First-principles data

LuF3 in P-3m1, (10-10) surface, 16.5 Å film by HSE06@PBE -> calculated band gap 9.84 eV
Mg<sub>4</sub>SnGeSi<sub>2</sub>N<sub>8</sub> in P1 by LDA -> calculated band gap 2.93 eV